First-principles data

| Crystal | Symmetry | Method | Result |
|---|---|---|---|
| GaGd3O6 | #36 | HSE06 hybrid DFT | theoretical band gap 5.31 eV |
| Tl5Y3 | #63 | r2SCAN meta-GGA | formation energy -0.42 eV per atom |